Formula, Symmetry, System, Method, Result
Ca3YNi8, Cm, "neutral antisite calcium on the nickel sublattice (site 2 of 4), 36-atom cell, chemical potentials of the pure elements", MACE-MPA-0 (machine-learned potential), formation enthalpy 2.24 eV
V5MoSi2, P-4m2, "vanadium-site iron (site 1 of 2), substitution level 1/20", HSE06, density of states N(E) averaged over approximately EF ± 0.4 eV 0.613 states/eV per atom
BeZn4S5, I-4m2, -, sX-LDA, CBM effective mass 0.22 m_0
gamma-TiAl, P4/mmm, "V substituting for Ti, 1 in 16", PBEsol, density of states N(E) averaged over approximately EF ± 0.4 eV 0.873 states/eV per atom
La2RuFeSi4, Amm2, -, PBEsol, frequency of the lowest Γ-point optical mode (negative values denote imaginary frequencies) 106.8 cm^-1
InAlS2, C2, "(100) surface, 20.0 Å film", HSE06, calculated Eg (direct) 1.635 eV
WSi2C3, P3m1, "neutral hydrogen interstitial, 24-site supercell", HSE12s, density of states N(E) averaged over approximately EF ± 0.4 eV 0.198 states/eV per atom
Rb3Li2I5, Immm, -, PBEsol, CBM effective mass 0.29 m_0